Relaxed structures from a DFT study of these cases:
- bis(cyclopentadienyl)cobalt adsorbed on a full inhibitor layer of acetic acid (bound by AcOH → C2H3O2* + ½ H2; 6.8 per nm²) on bare Co(0001)
- the reaction CoCp2 → C10H9Co* + H* (by C-H scission; CoCp2 = bis(cyclopentadienyl)cobalt) at a full inhibitor layer of acetic acid (bound by AcOH → C2H3O2* + ½ H2; 6.8 per nm²) on bare Co(0001)
- the reaction [C2H3O2]* + CoCp2 → C5H5* + [C2H3O2]Co(C5H5)* (CoCp2 = bis(cyclopentadienyl)cobalt) at a full inhibitor layer of acetic acid (bound by AcOH → C2H3O2* + ½ H2; 6.8 per nm²) on bare Co(0001)
- the reaction CoCp2 → Co(C5H5)* + C5H5* (CoCp2 = bis(cyclopentadienyl)cobalt) at a full inhibitor layer of acetic acid (bound by AcOH → C2H3O2* + ½ H2; 6.8 per nm²) on bare Co(0001)
- bis(cyclopentadienyl)cobalt adsorbed on a full inhibitor layer of acetic acid (bound by AcOH → C2H3O2* + ½ H2; 6.8 per nm²), less one molecule per cell, on bare Co(0001)
- the reaction [C2H3O2]* + CoCp2 → C5H5* + [C2H3O2]Co(C5H5)* (CoCp2 = bis(cyclopentadienyl)cobalt) at a full inhibitor layer of acetic acid (bound by AcOH → C2H3O2* + ½ H2; 6.8 per nm²), less one molecule per cell, on bare Co(0001)
- the reaction CoCp2 → C10H9Co* + H* (by C-H scission; CoCp2 = bis(cyclopentadienyl)cobalt) at a full inhibitor layer of acetic acid (bound by AcOH → C2H3O2* + ½ H2; 6.8 per nm²), less one molecule per cell, on bare Co(0001)
- the reaction CoCp2 → Co(C5H5)* + C5H5* (CoCp2 = bis(cyclopentadienyl)cobalt) at a full inhibitor layer of acetic acid (bound by AcOH → C2H3O2* + ½ H2; 6.8 per nm²), less one molecule per cell, on bare Co(0001)

They can include metastable forms and reference structures, such as a clean host or a free molecule. Learned potentials proposed many of the starting structures, and made any amorphous part.

A slab (C30Co113H40O20, net moment 203.9 μB), relaxed in r2SCAN+rVV10 with the first 56 atoms held:
203
Lattice="13.0347 0 0 -6.5174 11.2884 0 0 0 30" pbc="T T F"
Co 3.724 0.537 6
Co 10.242 0.537 6
Co -0.466 1.344 6
Co 6.052 1.344 6
Co 1.862 2.15 6
Co 8.38 2.15 6
Co 4.19 2.957 6
Co 10.707 2.957 6
Co 0 3.763 6
Co 6.517 3.763 6
Co 2.328 4.569 6
Co 8.845 4.569 6
Co -1.862 5.375 6
Co 4.655 5.375 6
Co 0.465 6.182 6
Co 6.983 6.182 6
Co -3.724 6.988 6
Co 2.793 6.988 6
Co -1.397 7.794 6
Co 5.121 7.794 6
Co 0.931 8.601 6
Co 7.448 8.601 6
Co -3.259 9.407 6
Co 3.259 9.407 6
Co -0.931 10.213 6
Co 5.586 10.213 6
Co -5.121 11.02 6
Co 1.397 11.02 6
Co 5.121 0.269 8.001
Co 11.638 0.269 8.001
Co 0.931 1.075 8.001
Co 7.448 1.075 8.001
Co 3.259 1.881 8.001
Co 9.776 1.881 8.001
Co -0.931 2.688 8.001
Co 5.586 2.688 8.001
Co 1.397 3.494 8.001
Co 7.914 3.494 8.001
Co 3.724 4.3 8.001
Co 10.242 4.3 8.001
Co -0.465 5.107 8.001
Co 6.052 5.107 8.001
Co 1.862 5.913 8.001
Co 8.38 5.913 8.001
Co -2.328 6.719 8.001
Co 4.19 6.719 8.001
Co 0 7.526 8.001
Co 6.517 7.526 8.001
Co -4.19 8.332 8.001
Co 2.328 8.332 8.001
Co -1.862 9.138 8.001
Co 4.655 9.138 8.001
Co 0.466 9.945 8.001
Co 6.983 9.945 8.001
Co -3.724 10.751 8.001
Co 2.793 10.751 8.001
Co 10.261 0.537 10.036
Co -0.463 1.356 10.025
Co 1.879 2.168 10.025
Co 8.383 2.18 10.021
Co 10.735 2.987 10.049
Co 0.46 6.202 10.04
Co 7.006 6.177 10.041
Co 2.817 6.998 10.024
Co 7.468 8.617 10.03
Co 3.282 9.433 10.045
Co 3.745 0.532 10.07
Co 6.04 1.354 10.066
Co 4.217 2.98 10.051
Co 0.009 3.755 10.098
Co 6.534 3.767 10.073
Co 2.332 4.557 10.062
Co 8.86 4.576 10.108
Co -1.862 5.391 10.077
Co 4.649 5.382 10.093
Co -3.701 6.982 10.079
Co -1.391 7.803 10.104
Co 5.11 7.796 10.066
Co 0.919 8.619 10.071
Co -3.228 9.43 10.061
Co -0.912 10.226 10.094
Co 5.609 10.192 10.093
Co -5.106 11.003 10.083
Co 1.411 11.011 10.065
Co 0.964 1.118 11.9
Co 7.46 1.091 11.891
Co 3.252 1.882 11.937
Co 9.792 1.88 11.887
Co 1.893 5.95 11.897
Co 6.543 7.567 11.895
Co 2.343 8.36 11.923
Co 11.684 0.28 11.963
Co -0.949 2.63 12.026
Co 5.581 2.714 12.032
Co 3.685 4.284 12.015
Co 10.267 4.3 12.049
Co -0.442 5.123 11.978
Co 6.066 5.125 11.978
Co 8.358 5.911 12.03
Co 0.023 7.518 12.028
Co -4.182 8.334 11.953
Co 4.627 9.121 12.026
Co -1.858 9.159 12.043
Co -3.723 10.757 12.039
Co 2.827 10.811 12.025
Co 5.148 0.295 12.059
Co 7.934 3.461 12.059
Co 1.384 3.579 12.116
Co -2.318 6.722 12.082
Co 4.281 6.723 12.127
Co 0.521 9.956 12.071
Co 6.968 10.018 12.136
O 2.074 1.815 13.635
O 2.524 7.122 13.578
O 7.604 8.269 13.627
O 0.463 4.446 13.757
O 5.255 5.906 13.785
O 6.022 10.922 13.792
O 5.207 0.466 14.021
O 5.563 2.668 14.004
O 8.176 3.21 14.012
O 10.169 4.219 14.009
O -1.947 9.086 13.976
O 0.815 10.006 14.045
O 2.691 11.221 13.99
O -0.749 2.598 14.059
O 3.586 4.448 14.053
O 8.079 6.131 14.057
O -2.32 6.884 14.054
O 0.361 7.324 14.057
O 4.691 9.151 14.077
O -4.034 10.95 14.068
C 2.191 0.806 14.445
C 1.532 7.167 14.417
C 7.758 7.263 14.438
C -0.192 3.616 14.504
C 4.512 5.14 14.51
C 5.329 10.122 14.527
C 5.4 1.568 14.594
C 9.181 3.708 14.591
C -2.11 8.003 14.593
C 1.737 10.65 14.6
C 1.925 1.111 15.884
C 1.892 6.989 15.855
C 7.507 7.558 15.881
H 0.852 1.285 15.993
C -0.244 3.964 15.955
H -0.703 4.952 16.041
C 4.84 5.115 15.97
H 2.119 5.931 16.011
H 6.444 7.782 15.995
C 5.322 10.43 15.993
H 11.402 0.134 16.126
C 5.454 1.575 16.1
C 9.21 3.659 16.095
H 5.839 4.682 16.069
H 2.794 7.561 16.079
C -2.023 8.076 16.095
C 1.73 10.725 16.105
H 2.43 2.035 16.166
H 8.065 8.45 16.169
H 8.58 0.421 16.435
H 6.465 1.847 16.412
H 9.74 2.754 16.406
H 0.768 4.029 16.36
H 4.873 6.131 16.364
H -0.971 8.216 16.351
H 6.348 10.464 16.362
H 2.238 0.287 16.523
H 5.194 0.596 16.498
H 4.777 2.335 16.489
H -0.821 3.234 16.517
H 8.198 3.625 16.494
H 4.116 4.52 16.521
H 9.751 4.521 16.485
H 7.778 6.71 16.506
H 1.071 7.275 16.508
H -2.568 8.949 16.455
H 4.749 9.691 16.549
H 2.435 9.988 16.495
H 0.738 10.503 16.49
H -2.394 7.164 16.56
H 3.48 3.021 18.521
H 3.157 5.694 18.584
C 2.562 3.552 18.722
C 2.397 4.952 18.78
C 1.328 2.966 19.142
C 1.029 5.233 19.139
H 1.139 1.908 19.244
C 0.361 4.007 19.319
H 0.6 6.218 19.253
H -0.667 3.875 19.617
Co 1.979 4.181 20.666
H 4.56 4.823 21.716
H 3.652 2.309 22.001
C 3.565 4.53 22.013
C 3.089 3.216 22.156
C 2.459 5.419 22.242
H 2.5 6.496 22.177
C 1.691 3.289 22.5
C 1.329 4.651 22.632
H 1.044 2.441 22.666
H 0.349 5.033 22.869

A slab (C30Co113H40O20, net moment 203.7 μB), relaxed in r2SCAN+rVV10 with the first 56 atoms held:
203
Lattice="13.0347 0 0 -6.5174 11.2884 0 0 0 30" pbc="T T F"
Co 3.724 0.537 6
Co 10.242 0.537 6
Co -0.466 1.344 6
Co 6.052 1.344 6
Co 1.862 2.15 6
Co 8.38 2.15 6
Co 4.19 2.957 6
Co 10.707 2.957 6
Co 0 3.763 6
Co 6.517 3.763 6
Co 2.328 4.569 6
Co 8.845 4.569 6
Co -1.862 5.375 6
Co 4.655 5.375 6
Co 0.465 6.182 6
Co 6.983 6.182 6
Co -3.724 6.988 6
Co 2.793 6.988 6
Co -1.397 7.794 6
Co 5.121 7.794 6
Co 0.931 8.601 6
Co 7.448 8.601 6
Co -3.259 9.407 6
Co 3.259 9.407 6
Co -0.931 10.213 6
Co 5.586 10.213 6
Co -5.121 11.02 6
Co 1.397 11.02 6
Co 5.121 0.269 8.001
Co 11.638 0.269 8.001
Co 0.931 1.075 8.001
Co 7.448 1.075 8.001
Co 3.259 1.881 8.001
Co 9.776 1.881 8.001
Co -0.931 2.688 8.001
Co 5.586 2.688 8.001
Co 1.397 3.494 8.001
Co 7.914 3.494 8.001
Co 3.724 4.3 8.001
Co 10.242 4.3 8.001
Co -0.465 5.107 8.001
Co 6.052 5.107 8.001
Co 1.862 5.913 8.001
Co 8.38 5.913 8.001
Co -2.328 6.719 8.001
Co 4.19 6.719 8.001
Co 0 7.526 8.001
Co 6.517 7.526 8.001
Co -4.19 8.332 8.001
Co 2.328 8.332 8.001
Co -1.862 9.138 8.001
Co 4.655 9.138 8.001
Co 0.466 9.945 8.001
Co 6.983 9.945 8.001
Co -3.724 10.751 8.001
Co 2.793 10.751 8.001
Co -0.475 1.36 10.027
Co 1.893 2.165 10.028
Co 8.396 2.157 10.021
Co 2.346 4.575 10.034
Co 7.005 6.179 10.04
Co 2.818 7.002 10.029
Co 7.466 8.619 10.042
Co 3.279 9.437 10.044
Co 3.735 0.549 10.11
Co 10.245 0.542 10.064
Co 6.038 1.354 10.07
Co 4.207 2.96 10.082
Co 10.72 2.979 10.085
Co -0.013 3.761 10.055
Co 6.522 3.766 10.053
Co 8.869 4.586 10.068
Co -1.862 5.395 10.072
Co 4.65 5.377 10.093
Co 0.465 6.2 10.054
Co -3.698 6.992 10.081
Co -1.388 7.805 10.103
Co 5.117 7.795 10.059
Co 0.917 8.618 10.069
Co -3.231 9.431 10.06
Co -0.92 10.232 10.093
Co 5.601 10.205 10.089
Co -5.111 10.999 10.068
Co 1.409 11.008 10.074
Co 0.937 1.121 11.864
Co 7.45 1.075 11.895
Co 7.932 3.488 11.948
Co 1.387 3.568 11.946
Co 1.896 5.947 11.924
Co 6.562 7.56 11.907
Co 2.341 8.35 11.917
Co 11.65 0.285 11.984
Co 9.784 1.909 11.999
Co -0.93 2.631 12.042
Co 5.612 2.72 12.042
Co 3.694 4.268 12.016
Co 10.291 4.32 12.04
Co -0.432 5.109 11.98
Co 6.069 5.122 11.978
Co 8.368 5.883 12.012
Co 0.018 7.518 12.033
Co -4.186 8.325 11.967
Co 4.639 9.101 12.002
Co -1.865 9.168 12.034
Co -3.741 10.76 12.035
Co 2.826 10.781 12.042
Co 5.134 0.312 12.074
Co 3.18 1.898 12.062
Co -2.314 6.728 12.09
Co 4.289 6.714 12.107
Co 0.504 9.957 12.07
Co 6.962 10.028 12.127
O 2.507 7.096 13.586
O 8.71 2.493 13.67
O 0.611 4.449 13.671
O 7.612 8.166 13.661
O 5.27 5.912 13.787
O 5.982 10.85 13.806
O 5.195 0.534 14.041
O 2.563 1.783 13.987
O 5.787 2.69 14.027
O 3.622 4.429 14.043
O 8.083 6.013 14.028
O 4.732 9.011 14.017
O -1.945 9.106 13.96
O 0.744 10.02 14.039
O -4.089 10.835 13.991
O 2.763 10.975 14.032
O -0.605 2.622 14.084
O 10.141 4.163 14.062
O -2.351 6.912 14.067
O 0.345 7.321 14.066
C 9.255 3.383 14.439
C 7.781 7.141 14.44
C 1.521 7.207 14.426
C 0.078 3.586 14.472
C 4.51 5.161 14.51
C 5.34 9.981 14.51
C 2.354 0.666 14.554
C 5.455 1.619 14.613
C -2.134 8.038 14.593
C 1.727 10.548 14.616
H 7.678 3.841 15.715
C 8.697 3.461 15.823
C 0.357 3.834 15.918
C 1.901 7.187 15.872
C 7.571 7.398 15.898
C 1.912 0.699 15.992
H 0.833 0.869 15.984
C 4.756 5.211 15.988
H 2.729 7.879 16.031
C 5.348 10.176 15.992
C 5.324 1.668 16.114
H 1.435 3.725 16.067
H 0.093 4.869 16.142
H 2.253 6.184 16.119
H 6.51 7.594 16.054
C -2.075 8.142 16.093
C 1.64 10.722 16.11
H 5.766 4.846 16.179
H 8.12 8.293 16.192
H 4.969 11.172 16.216
H 7.826 0.456 16.306
H 4.443 2.268 16.349
H 8.64 2.466 16.262
H 4.705 6.243 16.337
H 9.282 4.129 16.448
H -1.023 8.108 16.383
H -2.478 9.103 16.412
H 6.371 10.124 16.366
H 5.203 0.668 16.524
H 2.382 1.516 16.534
H 4.038 4.596 16.526
H 7.884 6.542 16.493
H 1.056 7.443 16.506
H 4.736 9.425 16.486
H 0.901 10.044 16.534
H -4.399 11.036 16.48
H 6.184 2.167 16.562
H -0.189 3.156 16.567
H -2.596 7.319 16.576
H 2.611 10.593 16.585
H 10.853 1.919 16.891
H -1.916 5.192 17.17
C 10.892 1.784 17.963
C -1.887 5.13 18.248
H 0.036 1.55 18.374
H 8.726 1.923 18.554
C 12.055 1.584 18.737
H 0.288 4.969 18.697
H 8.969 5.199 18.796
C 9.755 1.791 18.851
C -0.73 5.028 19.047
C 9.997 5.133 19.118
Co 11.04 3.351 19.312
C 11.651 1.563 20.108
C 10.221 1.604 20.168
C -1.165 4.877 20.402
C -2.587 5.029 20.45
H -0.723 1.468 20.956
H 9.621 1.586 21.064
H -0.52 4.733 21.255
H 9.832 4.978 21.334

A slab (C20Co112H30O20, net moment 202.9 μB), relaxed in r2SCAN+rVV10 with the first 56 atoms held:
182
Lattice="13.0347 0 0 -6.5174 11.2884 0 0 0 25" pbc="T T F"
Co 3.724 0.537 6
Co 10.242 0.537 6
Co -0.466 1.344 6
Co 6.052 1.344 6
Co 1.862 2.15 6
Co 8.38 2.15 6
Co 4.19 2.957 6
Co 10.707 2.957 6
Co 0 3.763 6
Co 6.517 3.763 6
Co 2.328 4.569 6
Co 8.845 4.569 6
Co -1.862 5.375 6
Co 4.655 5.375 6
Co 0.465 6.182 6
Co 6.983 6.182 6
Co -3.724 6.988 6
Co 2.793 6.988 6
Co -1.397 7.794 6
Co 5.121 7.794 6
Co 0.931 8.601 6
Co 7.448 8.601 6
Co -3.259 9.407 6
Co 3.259 9.407 6
Co -0.931 10.213 6
Co 5.586 10.213 6
Co -5.121 11.02 6
Co 1.397 11.02 6
Co 5.121 0.269 8.001
Co 11.638 0.269 8.001
Co 0.931 1.075 8.001
Co 7.448 1.075 8.001
Co 3.259 1.881 8.001
Co 9.776 1.881 8.001
Co -0.931 2.688 8.001
Co 5.586 2.688 8.001
Co 1.397 3.494 8.001
Co 7.914 3.494 8.001
Co 3.724 4.3 8.001
Co 10.242 4.3 8.001
Co -0.465 5.107 8.001
Co 6.052 5.107 8.001
Co 1.862 5.913 8.001
Co 8.38 5.913 8.001
Co -2.328 6.719 8.001
Co 4.19 6.719 8.001
Co 0 7.526 8.001
Co 6.517 7.526 8.001
Co -4.19 8.332 8.001
Co 2.328 8.332 8.001
Co -1.862 9.138 8.001
Co 4.655 9.138 8.001
Co 0.466 9.945 8.001
Co 6.983 9.945 8.001
Co -3.724 10.751 8.001
Co 2.793 10.751 8.001
Co 10.235 0.55 10.02
Co -0.443 1.368 10.019
Co 8.377 2.167 10.044
Co 10.727 2.976 10.042
Co 6.539 3.757 10.03
Co 7.01 6.203 10.01
Co 5.133 7.787 10.014
Co 3.251 9.422 10.049
Co 5.61 10.224 10.001
Co 3.739 0.549 10.116
Co 6.055 1.336 10.05
Co 1.904 2.162 10.059
Co 4.182 2.963 10.075
Co -0.009 3.775 10.058
Co 2.342 4.592 10.072
Co 8.881 4.575 10.079
Co -1.846 5.396 10.08
Co 4.641 5.37 10.059
Co 0.476 6.196 10.083
Co -3.694 7.012 10.074
Co 2.803 7.022 10.085
Co -1.372 7.802 10.107
Co 0.944 8.612 10.127
Co 7.475 8.635 10.067
Co -3.227 9.426 10.08
Co -0.916 10.211 10.108
Co -5.091 11.019 10.057
Co 1.397 11.017 10.095
Co 11.633 0.291 11.871
Co 0.939 1.08 11.941
Co 9.758 1.9 11.919
Co 5.59 2.708 11.941
Co 1.361 3.518 11.902
Co 6.054 5.125 11.87
Co 6.571 7.519 11.94
Co 4.685 9.144 11.879
Co 5.147 0.3 12.03
Co 7.501 1.119 11.997
Co -0.94 2.624 12.025
Co 10.293 4.262 12.015
Co -0.423 5.092 12.044
Co 1.959 5.93 12.023
Co 8.371 5.89 11.963
Co -2.333 6.703 12.043
Co 4.304 6.761 11.997
Co -4.235 8.314 12.041
Co 6.913 10.004 11.983
Co -3.727 10.729 12.035
Co 2.859 10.754 12.008
Co 7.861 3.552 12.064
Co 3.708 4.358 12.128
Co 0.06 7.505 12.07
Co 2.377 8.355 12.08
Co -1.885 9.112 12.064
Co 0.467 10.005 12.095
Co 3.198 1.865 12.177
O 4.356 2.933 13.506
O 1.779 1.555 13.737
O 8.011 4.851 13.719
O 8.498 1.643 13.769
O 7.623 7.875 13.791
O -0.05 4.678 13.922
O 2.765 5.316 13.886
O 6.467 9.78 13.942
O 5.253 0.461 13.987
O -0.8 2.572 14.008
O 10.1 4.163 14.024
O 4.589 6.6 13.996
O -2.577 6.812 13.992
O 0.243 7.455 14.014
O 2.321 8.27 14.05
O -2.048 8.977 14.025
O 3.186 11.056 13.975
O 0.425 10.301 14.077
O -3.969 10.78 14.05
C 9.227 0.816 14.448
C 6.921 8.728 14.447
C 1.988 0.516 14.48
C -0.375 3.627 14.549
C 9.028 4.589 14.475
C 3.664 5.949 14.541
C -2.366 7.903 14.591
C 1.25 7.914 14.614
C -0.423 11.057 14.62
H 6.623 2.66 14.841
C 4.503 2.955 14.842
H 6.125 4.329 14.929
C 5.883 3.326 15.289
O 3.592 2.744 15.608
H 0.376 0.624 15.814
H 10.213 2.058 15.817
C 1.466 0.564 15.877
C 9.535 1.201 15.861
C 8.843 4.775 15.946
C 6.633 8.42 15.883
C -0.18 3.672 16.036
C 3.638 5.882 16.04
H 6.362 7.369 15.974
H 8.199 5.635 16.13
C -2.537 7.892 16.084
C 1.148 8.015 16.11
C -0.445 11.17 16.119
H 0.896 3.614 16.227
H 5.829 9.054 16.25
H -3.503 7.454 16.328
H 10.017 0.379 16.385
H 5.817 0.896 16.42
H 1.839 1.458 16.37
H 8.627 1.511 16.378
H 5.936 3.295 16.376
H 8.345 3.892 16.352
H -0.54 4.627 16.419
H 9.807 4.895 16.434
H 2.768 5.339 16.395
H 4.537 5.374 16.39
H 3.659 6.897 16.434
H 0.231 8.546 16.356
H -4.759 10.958 16.422
H -0.675 2.842 16.535
H 1.076 7.014 16.539
H -1.767 7.257 16.527
H 2.004 8.541 16.527
H 7.535 8.6 16.473
H -2.476 8.896 16.498
H -1.24 10.52 16.492
H 0.5 10.857 16.556

A slab (C30Co113H40O20, net moment 203.7 μB), relaxed in r2SCAN+rVV10 with the first 56 atoms held:
203
Lattice="13.0347 0 0 -6.5174 11.2884 0 0 0 30" pbc="T T F"
Co 3.724 0.537 6
Co 10.242 0.537 6
Co -0.466 1.344 6
Co 6.052 1.344 6
Co 1.862 2.15 6
Co 8.38 2.15 6
Co 4.19 2.957 6
Co 10.707 2.957 6
Co 0 3.763 6
Co 6.517 3.763 6
Co 2.328 4.569 6
Co 8.845 4.569 6
Co -1.862 5.375 6
Co 4.655 5.375 6
Co 0.465 6.182 6
Co 6.983 6.182 6
Co -3.724 6.988 6
Co 2.793 6.988 6
Co -1.397 7.794 6
Co 5.121 7.794 6
Co 0.931 8.601 6
Co 7.448 8.601 6
Co -3.259 9.407 6
Co 3.259 9.407 6
Co -0.931 10.213 6
Co 5.586 10.213 6
Co -5.121 11.02 6
Co 1.397 11.02 6
Co 5.121 0.269 8.001
Co 11.638 0.269 8.001
Co 0.931 1.075 8.001
Co 7.448 1.075 8.001
Co 3.259 1.881 8.001
Co 9.776 1.881 8.001
Co -0.931 2.688 8.001
Co 5.586 2.688 8.001
Co 1.397 3.494 8.001
Co 7.914 3.494 8.001
Co 3.724 4.3 8.001
Co 10.242 4.3 8.001
Co -0.465 5.107 8.001
Co 6.052 5.107 8.001
Co 1.862 5.913 8.001
Co 8.38 5.913 8.001
Co -2.328 6.719 8.001
Co 4.19 6.719 8.001
Co 0 7.526 8.001
Co 6.517 7.526 8.001
Co -4.19 8.332 8.001
Co 2.328 8.332 8.001
Co -1.862 9.138 8.001
Co 4.655 9.138 8.001
Co 0.466 9.945 8.001
Co 6.983 9.945 8.001
Co -3.724 10.751 8.001
Co 2.793 10.751 8.001
Co 1.865 2.162 10.014
Co 4.21 2.964 10.02
Co 2.314 4.555 10.035
Co -1.867 5.395 10.041
Co 4.655 5.365 10.04
Co 0.446 6.217 10.025
Co 6.992 6.168 10.039
Co 2.807 7.012 10.015
Co 5.129 7.811 10.032
Co 7.478 8.607 10.034
Co 5.599 10.216 10.022
Co -5.089 11.018 10.044
Co 3.761 0.508 10.115
Co 10.242 0.541 10.101
Co -0.473 1.349 10.051
Co 6.066 1.328 10.133
Co 8.384 2.159 10.096
Co 10.709 2.962 10.064
Co -0.014 3.75 10.088
Co 6.546 3.756 10.07
Co 8.858 4.557 10.074
Co -3.695 6.988 10.073
Co -1.384 7.825 10.095
Co 0.954 8.627 10.088
Co -3.246 9.424 10.067
Co 3.262 9.433 10.09
Co -0.904 10.222 10.085
Co 1.423 11.046 10.108
Co 0.932 1.083 11.906
Co 3.258 1.896 11.909
Co -0.44 5.139 11.942
Co 1.887 5.943 11.851
Co 4.242 6.723 11.941
Co 6.538 7.524 11.899
Co 11.68 0.228 11.994
Co 9.806 1.868 12.024
Co -0.946 2.637 12.045
Co 5.585 2.772 11.983
Co 3.661 4.301 11.952
Co 10.284 4.335 11.986
Co 6.006 5.139 11.986
Co 8.362 5.925 11.976
Co -2.284 6.748 12.041
Co 0.051 7.542 12.037
Co -4.215 8.297 12.014
Co 2.397 8.294 12.026
Co 4.689 9.137 12.009
Co -1.881 9.194 12.033
Co 6.946 9.936 11.958
Co 0.468 9.977 12.02
Co 7.472 1.107 12.104
Co 7.931 3.547 12.089
Co 1.369 3.562 12.076
Co 2.827 10.724 12.103
Co -3.784 10.752 12.111
Co 5.075 0.388 12.213
H -4.768 9.598 12.867
O 1.996 1.963 13.515
O 8.007 7.184 13.59
C 5.847 9.958 13.63
O 0.509 4.613 13.679
O 5.046 5.926 13.765
O 9.999 1.718 13.947
O 5.558 3.053 13.916
O 10.269 4.404 13.91
O 0.443 10.054 13.948
O 8.109 3.863 14.049
O 3.335 4.513 13.953
O -2.363 6.934 13.992
O 0.294 7.359 14.001
O 2.459 7.902 13.972
O -2.015 9.14 13.994
O 7.378 0.946 14.119
O 4.814 0.97 14.136
O -0.659 2.769 14.082
H 4.993 7.934 14.147
O 3.092 10.817 14.086
H -0.049 0.725 14.237
O -3.979 11.189 14.153
C 2.234 1.054 14.436
C -0.103 3.804 14.476
C 4.151 5.31 14.452
C 5.281 8.924 14.458
C 6.111 11.039 14.516
C 9.803 0.659 14.6
C 5.189 2.078 14.61
C 9.232 4.131 14.561
C 1.378 7.632 14.57
C -2.146 8.033 14.573
C 0.58 11.109 14.613
C 7.773 7.506 14.816
H 7.03 5.534 15.221
O 8.023 8.66 15.229
C 7.218 6.472 15.733
C 2.068 1.52 15.842
C 5.214 9.357 15.787
C 5.777 10.683 15.836
H 2.428 2.542 15.935
C -0.111 4.191 15.919
C 4.082 5.604 15.92
H -0.68 5.12 15.999
C 9.734 0.837 16.093
H 1.001 1.512 16.074
C 5.184 2.303 16.099
C 9.379 4.17 16.057
H 4.046 6.684 16.066
C 1.408 7.609 16.074
C -2.094 7.99 16.073
C 0.346 10.951 16.091
H 6.31 6.883 16.165
H -0.692 10.634 16.205
H 8.848 1.433 16.305
H 4.492 3.108 16.332
H 10.151 3.459 16.34
H 0.909 4.391 16.251
H 9.731 5.162 16.346
H 10.598 1.408 16.426
H 6.183 2.633 16.392
H 3.204 5.136 16.359
H 4.978 5.227 16.41
H 1.454 6.576 16.42
H -1.555 7.102 16.399
H -3.115 7.939 16.444
H 2.277 8.15 16.444
H 2.58 0.845 16.522
H -0.565 3.419 16.535
H 0.493 8.044 16.466
H -1.632 8.886 16.478
H 0.991 10.164 16.474
H 12.157 0.109 16.631
H 7.03 0.574 16.65
H 8.448 3.932 16.567
H 7.918 6.331 16.556
H 4.652 8.873 16.576
H 3.17 11.174 16.615
H 4.899 1.414 16.652
Co 7.214 9.434 16.79
H -3.31 10.132 17.987
H -4.159 7.59 18.23
C -4.318 9.824 18.219
C -4.775 8.469 18.344
H 1.076 0.451 18.377
C -5.433 10.662 18.426
C 6.883 8.47 18.653
C 6.461 9.831 18.66
H 6.257 7.603 18.799
H 5.451 10.18 18.819
